| crystal | symmetry | case | theory | remark | isotropic ⁹¹Zr HFCC [MHz] |
|---|---|---|---|---|---|
| m-zirconium oxide | - | N atom occupying an O lattice site neighboring a Hf atom occupying a Zr lattice site, charge 0, spin 1/2, on the O site with 3 Zr at a mean 2.09 Å, about C1 symmetry, nucleus: Zr with 6 O at 2.07 to 2.28 Å and 1 N at 2.12 Å, 2.12 Å from the atom with the most spin | DD-PBE0 on HSE06 geometries | this charge is never the stable one; the isotropic part is numerically unsure by about 3 MHz; the isotropic part lacks core polarization | 13.4 |
| tetragonal zirconium orthosilicate (ZrSiO4) | I4_1/amd, #141 | vacant O site neighboring a F atom occupying an O lattice site, charge 0, spin 1/2, about Cs symmetry, nucleus: Zr with 7 O at 2.10 to 2.29 Å, 3.01 Å from the atom with the most spin | PBEsol on HSE06 geometries | hardly checked against measurements for such a metal; this charge is never the stable one; much of the isotropic part may be the PAW potential's error; the isotropic part is numerically unsure by about 3 MHz; the orbital term is left out, and may be large; the isotropic part lacks core polarization | -17.9 |
| hafnium zirconate (HfZrO4) | Pc, #7 | Y atom occupying a Hf lattice site neighboring a Sc atom occupying a Hf lattice site, polar orthorhombic phase, Hf and Zr in alternate (001) planes, charge -1, spin 1/2, about C1 symmetry, nucleus: Zr with 7 O at 2.04 to 2.24 Å, 2.14 Å from the atom with the most spin | DD-PBE0 on HSE06 geometries | this charge is never the stable one; the isotropic part is numerically unsure by about 3 MHz; the isotropic part lacks core polarization | 6.32 |